DFT results

Q: What does r²SCAN give for a (100)-oriented film of Ag₂Pd₅Sc (~8 Å thick ({110} of the parent tetragonal lattice), outermost Ag replaced by Cu)?
A: The electronic DOS in a window of about ±0.2 eV centered on the Fermi energy is 0.495 states/eV per atom.

Q: What does BEEF-vdW give for TiNb₃Hf₂C₆(100) surface in C2/m, No. 12 (9.5 Å slab) (remark: doubtful)?
A: The electronic DOS in a window of about ±0.2 eV centered on the Fermi energy is 0.454 states/eV per atom.

Q: What does HSE give for ZrPo(101̄0) surface in P6₃/mmc, No. 194 (9.8 Å slab)?
A: The electronic DOS in a window of about ±0.2 eV centered on the Fermi energy is 0.447 states/eV per atom.

Task: estimate the HSEsol result for a (0001)-oriented film of Au₄Nb (slab thickness ca. 12 Å, Miller indices {111} in the underlying cubic lattice, Hg substitution at the outermost Au positions).
Answer: electronic DOS in a window of about ±0.2 eV centered on the Fermi energy 0.420 states/eV per atom

Q: What does r²SCAN give for the (110) surface of Zr3Nb2N5 in C2/m (12.0 Å film)?
A: The electronic DOS in a window of about ±0.2 eV centered on the Fermi energy is 0.324 states/eV per atom.

Q: What does r²SCAN give for Zn₂AuMg₃(110) surface in P4/mmm, No. 123 (9.3 Å slab) (remark: doubtful)?
A: The electronic DOS in a window of about ±0.2 eV centered on the Fermi energy is 0.342 states/eV per atom.

Task: estimate the v2-sregTM result for Al₃CuIr₂Hf₃ in P6̄2m, No. 189 (remark: doubtful).
Answer: electronic DOS in a window of about ±0.2 eV centered on the Fermi energy 0.357 states/eV per atom

Task: estimate the HISS result for Ga₂Ir(101̄0) surface in P6̄2m, No. 189 (18.4 Å slab).
Answer: electronic DOS in a window of about ±0.2 eV centered on the Fermi energy 0.260 states/eV per atom